Calculated properties

S substituting for Al at the (112)[1-10] symmetric tilt grain boundary in θ-CuAl2, 1.21 solute atoms per nm² by GGA-PBEsol (remark: not checked against measurements; may include another fault beside the boundary; a lower structure may exist) -> minimum E_seg with respect to an equivalent bulk CuAl₂ site (negative if bound) -0.42 eV